Calculated properties

[HSE06 ΔSCF on r²SCAN geometries] amorphous In-Ga oxide (In:Ga = 1:2), O atom (neighbours Ga at 1.85 Å (which has 4 O), In at 2.09 Å (6 O), In at 2.14 Å (5 O)), defect-free, quenched sample 1 (remark: not checked against measurements; a learned potential made the glass): O 1s chemical shift in binding energy, referenced to the average of all O sites in the defect-free film = 0.02 eV
[ωB97M-V//ωB97X-D3(BJ)] gas-phase dissociation SiH2(NCMe)⁻ (in loosely held pieces) → SiH(NCMe) + H⁻, NCMe: acetonitrile (remark: not checked against measurements): energy of dissociation at 0 K = 3.01 eV
[r²SCAN on r²SCAN+rVV10 geometries] clean monoclinic HfO₂(-111) surface, surface Hf atom (bonded to 6 O, and to N of the adsorbate; 0.8 Å below the adsorbate-free surface's top heavy atom; one of 2 alike) beside intact adsorbed Hf(NEtMe)4, coverage = 0.76/nm2: Bader effective charge of hafnium in the ground state = 2.62 e, Bader atomic charge q(Hf) in the core-hole final state, hole charge counted = 2.74 e, range (max − min) of Hf 4f7/2 shifts over like atoms in the initial-state approximation = 0.18 eV
[r²SCAN ΔSCF on HSE06 geometries] SiO₂/GaN stack with interfaces on the polar GaN faces, Si atom (bonded to 4 O at 1.57 to 1.82 Å; 2.8 Å from the defect's centre; 4.0 Å into the amorphous SiO2 from the interface at the Ga face (0001) of GaN) at an O vacancy (charge +2; 3.6 Å into the amorphous SiO2 from the interface at the Ga face (0001) of GaN) in a stack (remark: atoms' shifts narrowly missed their lab check; one small model of the interface; atoms move off their sites; the frozen core made Si's shifts 12% too large in test molecules): Si 2p chemical shift from the average binding energy in the bulk-like region of the amorphous SiO₂ in the absence of the defect = 1.92 eV
[r²SCAN on r²SCAN+rVV10 geometries] bare NiAl(110), intact adsorbed Ru(EtCp)2, coverage 1.08 per nm²: work function of the adsorbate-covered surface = 4.18 eV
[DD-PBE0 on HSE06 geometries] wurtzite GaN in P63mc, vacancy of Ga next to a vacancy of N, charge +2, spin 1, about Cs symmetry, nucleus: Ga with 4 N at 1.92 to 1.95 Å, 1.92 Å from the atom with the most spin, mean of 2 alike (remark: the isotropic part lacks core polarization): gallium-69 contact hyperfine constant = -50.5 MHz, Ga-69 dipolar hyperfine constant A_dip (A∥ = A_iso + 2A_dip) = -0.60 MHz
[r²SCAN+rVV10] Si(100)-(2×1) passivated with one H per dimer atom (two per dimer), 1.18 nm² slab cell: VBM position of the slab on the absolute vacuum scale = -5.22 eV, conduction band edge position of the slab vs. vacuum = -3.77 eV
[r2SCAN meta-GGA] amorphous Ga-Zn oxide (Ga:Zn = 1:5), H atom (neighbours Zn at 1.68 Å (which has 3 O), Zn at 1.75 Å (3 O); nearest O at 2.90 and 2.93 Å) at an O vacancy holding one H (charge 0; as H on metal; the missing O was bonded to 1 Ga and 2 Zn; nearest metals Zn at 1.8 Å, Zn at 2.1 Å, Zn at 2.7 Å, Zn at 2.8 Å and Ga at 2.8 Å) (remark: a learned potential made the glass; the structure isn't a minimum in HSE06; this form is never the stable one in HSE06): atomic s spin population ρ_s in the PAW sphere = 0.002 electrons
[r²SCAN+rVV10] clean p(2×2)-reconstructed Ge(100) surface with asymmetric (buckled) dimers after uptake of 0.8 HCl/nm², 1.28 nm² slab cell (remark: from a provisional projection): average back-bond ICOHP to Ge before surface modification (bonds that stay intact, surface Ge that receives 1 added Cl) = -4.59 eV, mean ICOHP of remaining germanium–germanium back bonds after the modification at surface Ge attached to 1 added Cl = -4.97 eV
[CCSD(T)//ωB97X-D3(BJ)] Nb(NH₂)₃(g) dissociating to Nb(NH₂)₂(g) and NH₂(g) (remark: not checked against measurements): D_0 = 3.93 eV
[HISS] interstitial H near the interface of amorphous Al2O3 on amorphous In3GaZn2O8, 5.8 Å into the amorphous Al2O3 from interface 1, bonded to 1 O at charge +1, bonded to 2 Al at charge -1 (remark: one site in one model; shallow levels aren't counted; its depth differs with its charge): only stable charge state within the gap of amorphous In₃GaZn₂O₈ = 1 e
[RPBE//r²SCAN+rVV10] clean Ge(001)-(2×1) surface, reaction PH3(g) → PH2* + H* (dissociative adsorption; PH2 goes to the Ga atom and H to the Ge atom) at the two atoms of one dimer (bare Ge and bare Ga), in-plane supercell area 2.56 nm² (remark: not checked against measurements): reaction energy ΔE, separated reactants → product = -0.53 eV
[rev-vdW-DF2] CH₃CH(ads) on Co(0001): Bader net charge Q_ads = -0.40 e, Δφ on adsorption at 0.85 nm² per adsorbate = -0.54 eV, highest harmonic vibrational frequency of the adsorbate = 3007 cm⁻¹
[optB88-vdW//rev-vdW-DF2] the reaction Al(C2H5)2Br* → Al(C2H5)2* + Br* on Al-terminated Al3Ta(110) (remark: the same calculation in rev-vdW-DF2 missed its lab check): transition-state energy relative to the adsorbed reactant = 0.39 eV, transition-state energy relative to the gas-phase reactant = -1.34 eV
[DFT-LDA] rutile TiO2 with 2 Al for Ti and 1 O vacancy in 16 formula units, lowest arrangement found, (101) film strained 50% of the way to the lattice of MoO2, space group P1, the ideal rutile cell's axes (remark: not checked against measurements; the rutile cell can't hold a distortion that may lower it; for one orientation of the dopants): lattice parameter a = 4.554 Å, unit cell parameter b = 4.675 Å, cell parameter along the c axis = 2.895 Å, volume per f.u. = 30.81 Å^3, maximum deviation of the cell angles from 90° = 1.7 deg
[ωB97M-V//ωB97X-D3(BJ)] reaction Mo(NH₂)₂⁺(g) → Mo(NH₂)(g) + NH₂⁺(g) (remark: not checked against measurements; a structure keeps a stray imaginary mode): energy of dissociation at 0 K = 7.87 eV
[CCSD(T)//ωB97X-D3(BJ)] gas-phase dissociative ionization e⁻ + Ta(O)Me3 → Ta(O)Me2⁺ + CH3 + 2 e⁻ (remark: not checked against measurements): thermodynamic energy threshold E_thr at 0 K = 10.75 eV
[r²SCAN+rVV10] 4% biaxially tensile-strained free-standing ML 2H-MoS₂ containing one Cl_S defect: thermodynamically stable charge state with the Fermi level at mid-gap = 1 e
[B2GP-PLYP-D3(BJ)//ωB97X-D3(BJ)] electron-attachment-induced fragmentation of vapor-phase AsFCl₂ into AsCl₂⁻ and neutral F (remark: not checked against measurements; a ground state's spin is unsure): thermodynamic energy threshold E_thr at 0 K = 2.77 eV
[a mean-field microkinetic model on RPBE//rev-vdW-DF2 (worse than guessing on published processes)] Nb(CH₃O)₅/SiH₃Cl thermal ALD of NbSi₂ (Nb(CH₃O)₅ dosed first) on Si-terminated NbSi₂(10-12), doses: 10 Pa for 2 s then 100 Pa for 10 s, with 5 s purges (remark: this model missed its lab check; growth from the precursor alone may be false; the model has no sink for the precursor's carbon, so any that stays limits growth; some by-products' volatility is assumed; saturation is unsure, as dense layers rebuild the surface; no growth of NbSi2; that may be false, as this functional puts deposition too far uphill): net per-cycle Nb growth at 400 °C = 0.00 atoms/nm², net per-cycle Si growth at 400 °C = 0.00 atoms/nm²
[ωB97M-V/C-PCM//B3LYP-D4 with no outer waters] conversion of [Zn(H₂O)₆]²⁺ to the neutral complex [Zn(C₄H₄O₄)(H₂O)₅] in aqueous solution by uptake of C₄H₄O₄²⁻ and loss of H₂O, ligand, in any protonation state: succinate (remark: the same calculation in ωB97M-V/SMD missed its lab check): log₁₀ K_bind (25 °C) = 18.5
[r2SCAN meta-GGA] regular network O atom close to the interface of amorphous HfO₂ on amorphous In₃GaZn₂O₈, 1.6 Å into the amorphous In3GaZn2O8 from interface 2, total charge +1, reaction: O-H → H on another O, sought towards the channel's middle (remark: one path at one site in one model; the reactants have a lower arrangement; not checked against measurements): forward energy barrier = 0.32 eV
[r²SCAN + transition-state theory with r²SCAN vibrations] orthorhombic Ru₂Si in Pnma, Si vacancy (V_Si) (remark: this method missed its lab check on diffusion in compounds; its lowest form is Ru vacancy plus Ru on Si's site): log10(D_defect,a / cm² s⁻¹) at 300 °C = -25.2
[ωB97X-D3(BJ)] the transition state of the gas-phase reaction Si(CH3)3(NHSi(CH3)3) + SiF(OSiH3)3 → SiF(CH3)3 + Si(CH3)3(NHSi(OSiH3)3), singlet path; second reactant: a molecular model of a fluoride; surface modeled: silica: imaginary-mode wavenumber (magnitude) = 112 cm⁻¹, Hirshfeld charge of the first reactant fragment = 0.17 e
[r2SCAN meta-GGA] diffusion of the Si self-interstitial along the coincidence interface of C54 TiSi2(001) with Ru(0001), matched at 1:3 surface cells, rotated by 29.9°, Ru strained by 2% and 1.4%, with a the shortest axis and c the longest (remark: this method missed its lab check; an idealized interface): E_m along [110] = 0.12 eV, in-plane migration barrier perpendicular to [110] = 0.12 eV, migration barrier along the easiest direction, referenced to bulk = 0.05 eV, migration barrier in the easiest direction minus the bulk's, plus the segregation energy = -0.32 eV
[PBE0-D3(BJ)//ωB97X-D3(BJ)] gas-phase electron-impact dissociative ionization e + GeCl(OH) → GeCl⁺ + OH + 2e (remark: not checked against measurements): thermodynamic energy threshold E_thr at 0 K = 11.75 eV
[DD-PBE0 on r²SCAN+rVV10 geometries] perovskite SrTiO3 with 1 Hf for Ti in 4 formula units, (001) film at -1% biaxial strain, space group P4 (remark: not checked against measurements; functionals give different space groups; for one orientation of the dopants): theoretical E_gap = 3.68 eV
[r²SCAN+rVV10] α-cristobalite SiO₂(101) surface with 4.9 single silanol groups per nm², band of the O-H stretch of OH bonded to Hf and Si (one mode per cell) at the reacting site before the step Hf-O-H* + HfCl4 → Hf-O-HfCl3* + HCl (earlier: HfCl4 binds at O-H and loses Cl as HCl, then H2O replaces the grafted group's Cl with OH, releasing HCl (three times)), 1.6 nm² per periodic cell (remark: not checked against measurements): integrated IR absorption intensity per cell, polarised along the surface normal = 14 km/mol
[PBEsol at r²SCAN's lattice] InGaZnO4 in P2/m, Mg on Zn's site next to interstitial O, Ga and Zn ordered in rows, charge +2, C1 symmetry, local vibrational mode: the only one (remark: its lab check passed, but had no case like this): harmonic frequency = 842 cm⁻¹
[B2GP-PLYP-D3(BJ)//ωB97X-D3(BJ)] the gas-phase dissociative electron attachment e⁻ + InF(OH)2 → InF(OH)⁻ + OH (remark: not checked against measurements): thermodynamic energy threshold E_thr at 0 K = 0.62 eV
[r²SCAN+rVV10] vacuum-separated ZrO₂ (-111) slab containing 5 cation layers and constructed from the monoclinic structure (space group P21/c), each face with 4 O exchanged for NH per 44 Å² (remark: the same calculation in HSE06 missed its lab check; sensitive to the arrangement of H; the k-mesh can miss a band edge): depth of the bulk valence band maximum below the average of the two surface vacuum levels = 5.45 eV
[r2SCAN meta-GGA] asymmetric 45.0° grain boundary (4 -4 1)/(-1 -14 10) (Σ99) in CsCl-type RuAl: excess volume per area, ΔV/A = 0.37 Å, shortest Al-Al contact = 2.52 Å, min. Al-Ru interatomic distance, d_min = 2.32 Å, shortest Ru-Ru contact = 2.36 Å